Computed values

| Compound | Case | Functional | Site-projected net spin of p character (PAW sphere) [electrons] |
|---|---|---|---|
| m-hafnia | Os substituting for Hf (Os(Hf)), charge -1, spin 1/2, about C1 symmetry, nucleus: O with 3 Hf at 2.07 to 2.12 Å, 2.69 Å from the atom with the most spin | DFT-HSE06 | 0.033 |